Simulation summary

luzonite-type In0.25Ga0.75As by DFT-PBE => ρ 5.111 g/cm3, ⟨d_NN⟩ 2.530 Å, lattice parameter a 5.874 Å, mean bond length between the In site and its 4 nearest neighbours 2.631 Å
HgCd2STe2 [P3m1] by DFT-PBE => ρ 5.997 g/cm3, ⟨d_NN⟩ 2.721 Å, lattice parameter a 4.532 Å, length of lattice vector c 11.10 Å, average first-shell bond length around the Cd site 2.706 Å
HgSnSeTe [P4/mmm] by DFT-PBEsol => ρ 8.123 g/cm3, ⟨d_NN⟩ 2.914 Å, lattice parameter a 4.295 Å, length of lattice vector c 5.829 Å, mean bond length between the Hg site and its 6 nearest neighbours 2.996 Å
IrPtSi [Pm] by DFT-PBEsol => ρ 16.12 g/cm3, ⟨d_NN⟩ 2.386 Å, lattice parameter a 6.149 Å, length of lattice vector b 3.727 Å, length of lattice vector c 6.152 Å, lattice angle β of the conventional cell 114.5 °
ordered SnS0.5Se0.5 [Pmm2] by DFT-PBE => ρ 5.388 g/cm3, ⟨d_NN⟩ 2.859 Å, lattice parameter a 4.194 Å, length of lattice vector b 5.971 Å, length of lattice vector c 4.289 Å, mean bond length between the Sn site and its 6 nearest neighbours 3.000 Å
LiPd2Sb [Fm-3m] by DFT-PBE => ρ 8.772 g/cm3, ⟨d_NN⟩ 2.759 Å, lattice parameter a 6.371 Å, mean bond length between the Sb site and its 8 nearest neighbours 2.759 Å
ZrNiP [P-62m] by DFT-PBE => ρ 6.964 g/cm3, ⟨d_NN⟩ 2.464 Å, lattice parameter a 6.303 Å, length of lattice vector c 3.760 Å, mean bond length between the Ni site and its 12 nearest neighbours 2.722 Å
LaAgCs2Cl6 [Fm-3m] by DFT-PBEsol => ρ 3.807 g/cm3, ⟨d_NN⟩ 2.909 Å, lattice parameter a 10.82 Å, mean bond length between the La site and its 6 nearest neighbours 2.737 Å